Computed values

Calculations on the pre-reaction complex of the gas-phase ligand exchange WO(C$_{2}$H$_{5}$)F$_{3}$ + Zn(C$_{2}$H$_{5}$)$_{2}$ → WO(C$_{2}$H$_{5}$)$_{2}$F$_{2}$ + Zn(C$_{2}$H$_{5}$)F (calculated as a singlet) with ωB97X-D3(BJ) yield a distance between the W and F atoms whose bond is broken in the reaction of 1.90 Å, a tungsten-fluorine bond order from Mayer analysis for the bond that the reaction breaks of 0.84, a distance between the Zn and C atoms whose bond is broken in the reaction of 1.97 Å, a zinc-carbon bond order from Mayer analysis for the bond that the reaction breaks of 0.89, a W–C distance (bond formed in the reaction) of 3.31 Å and a MBO(W–C) for the bond formed during the reaction of 0.10.

Calculations on the pre-reaction complex of the gas-phase protolysis WOF$_{4}$ + H$_{2}$O$_{2}$ → WO(OOH)F$_{3}$ + HF (calculated as a singlet) with ωB97X-D3(BJ) yield a distance between the W and F atoms whose bond is broken in the reaction of 1.89 Å, a tungsten-fluorine bond order from Mayer analysis for the bond that the reaction breaks of 0.90, a distance between the H and O atoms whose bond is broken in the reaction of 0.98 Å, a hydrogen-oxygen bond order from Mayer analysis for the bond that the reaction breaks of 0.95, a W–O distance (bond formed in the reaction) of 2.42 Å and a MBO(W–O) for the bond formed during the reaction of 0.26.

With ωB97X-D3(BJ), we obtain for the saddle point for the gas-phase WOFI$_{3}$ + HI → WOI$_{4}$ + HF protonolysis reaction (singlet PES) a W-F distance (breaking bond) of 2.08 Å, an order of the breaking tungsten-fluorine bond from Mayer analysis of 0.55, a H-I distance (breaking bond) of 1.72 Å, an order of the breaking hydrogen-iodine bond from Mayer analysis of 0.72, a forming W–I bond length of 2.97 Å and a Mayer bond order of the forming W-I bond of 0.51.